CuBr(110) slab, top Cu atom (originally bonded to 3 Br) carrying 1 NH3, surface unit cell of 1.78 nm² / r²SCAN+rVV10 (remark: the whole slab distorted, so it may not be the real surface) / q_Bader(Cu) 0.57 e / total Bader charge on the ligands 0.11 e / outward atomic displacement of Cu 0.75 angstrom / d_min(Cu–surface) 2.45 angstrom / number of unbroken bonds between the Cu atom and the surface 3
CuCl(110) slab, top Cu atom (originally bonded to 3 Cl) carrying 1 HCOO (the surface has 1 Cl fewer), surface unit cell of 1.60 nm² / r²SCAN+rVV10 (remark: the whole slab distorted, so it may not be the real surface) / q_Bader(Cu) 0.65 e / total Bader charge on the ligands -0.67 e / outward atomic displacement of Cu -0.01 angstrom / d_min(Cu–surface) 2.16 angstrom / number of unbroken bonds between the Cu atom and the surface 2